Calculated properties

trigonal YCaLiF6 (P3); r2SCAN; bulk modulus B_0 86 GPa
trigonal Zn3Cd3S2Se4 (P3m1); PBEsol; bulk modulus B_0 60 GPa
Hf2GeSiO8 (C2/m); PBEsol; bulk modulus B_0 238 GPa
tetragonal MoCo2Si3 (P-4m2); PET-OMat-S (machine-learned potential); bulk modulus B_0 184 GPa